Simulation summary

compound  symmetry  case  method  volume [Å^3/atom]
Ga3AlO6  Cm  +1% uniaxial strain along [010]  GFN1-xTB (tight binding)  11.2